Computed values

RS-DDH predicts that the P_C defect in stannous oxalate (SnC₂O₄) (C2/c) (1 in 12) has a theoretical gap between filled and empty levels of 2.664 eV, a net spin moment of the cell of 1 μB and a largest spin moment on one atom of 0.214 μB.
r2SCAN predicts that a (10-10) film of Ag5Al (about 9 Å thick ({11-20} on the underlying hexagonal axes), with Au for the outermost Ag) has a work function of 4.86 eV.
HSE06 predicts that KGdPdO3 (C2/m) has a theoretical widest gap near the Fermi level of 2.482 eV, a theoretical gap between filled and empty levels of 2.482 eV and a largest spin moment on one atom of 6.924 μB.
rVV10 gives the Br_I defect in antimony sulfide iodide (SbSI) (C2/m) (1 in 12) a substitution energy of -0.22 eV.
PET-MAD-S 1.6 (machine-learned potential) predicts that the neutral In_Ti defect in In1 Ti3 (Pm3̄n) (32-atom cell, Ti-rich) has a formation energy of 0.77 eV.
optB86b-vdW predicts that the neutral In_Cu defect (site 2 of 2) in Cu6 Ga1 In1 (P6̄m2) (24-atom cell) has a density of states within about 0.4 eV of the Fermi level of 0.299 states/eV per atom.
PBEsol predicts that a (110)-oriented surface of Nb1 W4 (C2/m) (12.7 Å film) has a surface energy of 3.77 J/m².
PBEsol gives the (010) surface of TaW2Mo (Imm2) (11.2 Å film) a surface energy of 3.29 J/m².